Crystal; Space group; Theory; Remark; Result
monoclinic C10H6Ga2F4N4; C2/m; rVV10; -; lowest optical phonon at the zone centre (negative if imaginary) 50.59 cm⁻¹
monoclinic Co4 Ni1 Pd5; P2/m; PET-OMat-S (machine-learned potential); -; lowest optical phonon at the zone centre (negative if imaginary) 39.68 cm⁻¹
rhombohedral Co3 Ni1 Ru1; R3m; PET-OMat-S (machine-learned potential); -; lowest optical phonon at the zone centre (negative if imaginary) 84.01 cm⁻¹
wurtzite MgTe; P63mc; PBEsol; -; lowest optical phonon at the zone centre (negative if imaginary) 36.29 cm⁻¹
TiCoCuAl; F-43m; PET-OMat-S (machine-learned potential); -; lowest optical phonon at the zone centre (negative if imaginary) 125.0 cm⁻¹
Cr3Ni2; P4/mmm; LDA; doubtful: it relaxed to a cell whose proportions differ from the given one's by over 8%; lowest optical phonon at the zone centre (negative if imaginary) 86.84 cm⁻¹
tetragonal Cu5 Ni4; I4/mmm; EAM (force field); -; lowest optical phonon at the zone centre (negative if imaginary) 151.7 cm⁻¹
CoAg2PdIn2; P3m1; PET-OMat-S (machine-learned potential); -; lowest optical phonon at the zone centre (negative if imaginary) 72.29 cm⁻¹
cubic Cu1 Rh2 Te4; Fd-3m; MACE-MPA-0 (machine-learned potential); -; lowest optical phonon at the zone centre (negative if imaginary) 63.68 cm⁻¹
cubic Sb1 Sn1 V6; Pm-3; HSE06; -; lowest optical phonon at the zone centre (negative if imaginary) 99.27 cm⁻¹
hexagonal Ge2 Pd3 Pt1; P-6m2; PET-OMat-S (machine-learned potential); -; lowest optical phonon at the zone centre (negative if imaginary) -77.24 cm⁻¹
C18H16N2O4; P-1; r2SCAN+D3(BJ); -; lowest optical phonon at the zone centre (negative if imaginary) 60.12 cm⁻¹
Ru4Ir5; I4/mmm; PBEsol; -; lowest optical phonon at the zone centre (negative if imaginary) 129.6 cm⁻¹
cubic Al1 Mg1 Nb1 Ru1; F-43m; PBEsol; -; "lowest optical phonon at the zone centre (negative if imaginary) 187.8 cm⁻¹; birefringence (extraordinary less ordinary index) 0.000"
Zr5Ta; P-62m; SevenNet-0 (machine-learned potential); -; lowest optical phonon at the zone centre (negative if imaginary) 57.76 cm⁻¹
orthorhombic ordered W0.5Mo0.5Pt; Cmmm; SevenNet-l3i5 (machine-learned potential); -; lowest optical phonon at the zone centre (negative if imaginary) 43.32 cm⁻¹
trigonal I1 K1 O6 Pt1; P312; PBEsol; -; "lowest optical phonon at the zone centre (negative if imaginary) 103.8 cm⁻¹; mean electronic relative permittivity 4.252; long-wavelength refractive index (mean over directions) 2.062; birefringence (extraordinary less ordinary index) -0.672"
tetragonal Co3 Nb1 V2; P4/mmm; HSEsol; doubtful: it relaxed to a cell whose proportions differ from the given one's by over 8%; lowest optical phonon at the zone centre (negative if imaginary) 137.8 cm⁻¹
monoclinic Co2 Fe1 Ni1; P2/m; SevenNet-l3i5 (machine-learned potential); -; lowest optical phonon at the zone centre (negative if imaginary) 86.89 cm⁻¹
Cr2NiIr5; I4/mmm; PET-OMat-S (machine-learned potential); -; lowest optical phonon at the zone centre (negative if imaginary) 71.60 cm⁻¹
HfFe5B2; Immm; PET-OMat-S (machine-learned potential); -; lowest optical phonon at the zone centre (negative if imaginary) 100.4 cm⁻¹
tetragonal ordered W0.5Mo0.5O3; P4/mmm; PBEsol; -; lowest optical phonon at the zone centre (negative if imaginary) -377.4 cm⁻¹
C14H14B2N2O12Pt; P-1; r2SCAN+D3(BJ); -; lowest optical phonon at the zone centre (negative if imaginary) 37.38 cm⁻¹
cubic Pb1 Pd7; Fm-3m; LDA; -; lowest optical phonon at the zone centre (negative if imaginary) 80.63 cm⁻¹
tetragonal Ga4 Hg1 In1 Se8; P-42m; PBEsol; -; lowest optical phonon at the zone centre (negative if imaginary) 32.08 cm⁻¹
cubic Mo3 O12 Re1; Im-3m; PBEsol+U; -; lowest optical phonon at the zone centre (negative if imaginary) -143.3 cm⁻¹
rhombohedral S8 Sn1 Ti3; R-3m; GFN1-xTB (tight binding); doubtful: it relaxed to a cell whose proportions differ from the given one's by over 8%; lowest optical phonon at the zone centre (negative if imaginary) 63.43 cm⁻¹
hexagonal B2 Ir3 U1; P6/mmm; PBEsol; -; lowest optical phonon at the zone centre (negative if imaginary) 76.97 cm⁻¹
cubic Fe2 Sn1 Zr1; Fm-3m; PET-OMat-S (machine-learned potential); -; lowest optical phonon at the zone centre (negative if imaginary) 196.1 cm⁻¹
orthorhombic Al1 Ca3 N3; Cmcm; SevenNet-l3i5 (machine-learned potential); -; lowest optical phonon at the zone centre (negative if imaginary) 69.81 cm⁻¹
orthorhombic Se1 Ti3; Cmcm; PBEsol; -; lowest optical phonon at the zone centre (negative if imaginary) 97.21 cm⁻¹
rhombohedral Na1 O4 U1; R-3m; SevenNet-l3i5 (machine-learned potential); -; lowest optical phonon at the zone centre (negative if imaginary) 96.83 cm⁻¹